Compound & System & Functional & Remark & Result \\
\hline
first transition state in the aqueous oxidation of the Ga-P bond of Ga(OH)2(H2O)-PH2 (a cluster model of GaP) by HO2⁻ & 3 further explicit waters, etchant at 1 mol/L, multistep oxidation; at this point: P-O forms, O-O breaks and 2 H transfers & ωB97M-V/SMD//B3LYP-D4 & probably too high, as this functional overestimates saddles with a long O-O bond & Ga-P Wiberg bond order (bond to the leaving group) 0.81; IAO partial charge of the central Ga 1.11 e; IAO-derived partial atomic charge on the P being displaced -0.08 e \\
the first intermediate in the aqueous cleavage of the Ga-P bond of Ga(OH)2(H2O)-PH2 (a cluster model of GaP) by HF & 4 further explicit waters, etchant at 1 mol/L, a path on which the metal first binds the new group; at this point: with the bond whole and no new group other than water on the metal & ωB97M-V/SMD//B3LYP-D4 & - & Ga-P Wiberg bond order (bond to the leaving group) 0.40; IAO-derived partial atomic charge on the P being displaced 0.21 e \\